DFT results

- clean Ge(100)-p(2×2) buckled-dimer surface after addition of 3.1 HF per nm², recoil ejection of F from the surface, outermost F atom with 1 F-Ge bond to the surface, 5.242 eV recoil along the outward surface normal, 1.28 nm² cell, 0 K, single trajectory: r2SCAN molecular dynamics peak magnitude of the restoring force acting on the F recoil 3.20 eV/Å, outward normal displacement of F at peak force 0.53 angstrom, polar emission angle as the F comes clear of the surface 18 °, lateral translational energy of F upon detachment from the surface 0.08 eV, total kinetic energy of the slab atoms at the moment the F comes clear 0.11 eV, max. displacement in the slab as the F gets clear 0.33 angstrom
- Si(110), with one H on each top Si atom, then modified (H replaced by F: 4.8 per nm²), recoil ejection of F from the surface, kick along the outward normal to the F atom, which has 1 F-Si bond to the surface and lies 0.01 Å below the highest atom, 1.25 nm² cell at 0 K, one trajectory after a recoil of 7.096 eV: r2SCAN molecular dynamics peak magnitude of the restoring force acting on the F recoil 3.64 eV/Å, outward normal displacement of F at peak force 0.62 angstrom, polar emission angle as the F comes clear of the surface 29 °, lateral translational energy of F upon detachment from the surface 0.23 eV, total kinetic energy of the slab atoms at the moment the F comes clear 0.33 eV, max. displacement in the slab as the F gets clear 0.55 angstrom